Measurements on ZnFe2O4 (Fd-3m) find a band gap of 1.92 eV (spinel). Within PBE0, spinel ZnFe2O4 (Fd-3m) (on the r2SCAN+U structure) is found to have a theoretical bandgap energy of 3.61 eV.
Experimentally, NbC (Fm-3m) has a zone-centre TO phonon of 17 THz (zone-centre optical mode, TO and LO not distinguished). B1 niobium carbide was studied in OFR2 (remark: without LO-TO splitting), where its maximum zone-center phonon frequency (no LO-TO splitting) equals 521 cm⁻¹.